Crystal	Space group	Method	Remark	Bulk/shear modulus ratio	Speed of longitudinal sound waves [km s⁻¹]	S-wave velocity V_S [km s⁻¹]	Average speed of sound [km s⁻¹]	T_Debye [K]	Minimum phonon thermal conductivity [W m⁻¹ K⁻¹]
HfCuGe	Pnma	r2SCAN	metallic, and in good metals electrons carry most of the heat	1.97	4.81	2.65	2.95	351	0.90
Zn₄TeSe₃	P4̄3m	r2SCAN+rVV10	-	2.23	4.30	2.28	2.54	263	0.59
C₂₂H₂₄La₂O₁₆	P1̄	r2SCAN+rVV10	-	2.99	3.67	1.77	1.98	272	0.85
intermetallic Ta₂NbPt₃	Pmma	r2SCAN	metallic, and in good metals electrons carry most of the heat	2.08	4.89	2.65	2.96	348	0.89
intermetallic CrZn₆	Fm3̄m	r2SCAN	metallic, and in good metals electrons carry most of the heat	1.69	4.65	2.68	2.97	357	0.90
rubidium iron oxide Rb₃FeO₃	C2/m	r2SCAN+U	-	2.58	3.76	1.90	2.13	233	0.57
tantalum niobium nickel phosphide TaNbNiP	P2₁/m	r2SCAN	metallic, and in good metals electrons carry most of the heat	1.91	6.18	3.43	3.82	468	1.2
yttrium aluminum telluride Y₅Al₂Te	I4/mcm	r2SCAN	metallic, and in good metals electrons carry most of the heat	2.11	4.34	2.34	2.61	258	0.55
C₂₆H₂₈CoN₄O₁₂	P1̄	r2SCAN+rVV10	-	2.52	4.39	2.23	2.50	352	1.1
TcC₄H₆S₄	C2/m	r2SCAN+rVV10	-	2.28	3.03	1.59	1.78	226	0.63
C₁₀H₁₀BrNS	P1̄	r2SCAN+rVV10	-	2.67	3.27	1.63	1.83	248	0.75
HoAlGe	Cmcm	r2SCAN	metallic, and in good metals electrons carry most of the heat	1.43	4.88	2.93	3.25	357	0.82
strontium copper ruthenium oxide Sr₃Cu₂RuO₉	P3̄m1	r2SCAN	metallic, and in good metals electrons carry most of the heat	2.07	6.51	3.53	3.94	517	1.5
Zr₂Mn₂Ge₂C	I4/mmm	r2SCAN	metallic, and in good metals electrons carry most of the heat	1.46	5.70	3.41	3.77	450	1.1
BF₃	P2₁/c	r2SCAN+rVV10	-	2.24	2.78	1.47	1.64	211	0.59
Y₄InC₂Bi	P6̄m2	r2SCAN	metallic, and in good metals electrons carry most of the heat	1.67	4.73	2.73	3.03	317	0.70